Calculated properties

Q: What does DFT (r2SCAN) give for Ta3NbRe4 (I4/mmm)?
A: The density is 17.68 g/cm³, the energy above competing phases is 1 meV/atom, the cohesive energy is 8.03 eV/atom and the states at Fermi level is 0.21 per eV per atom.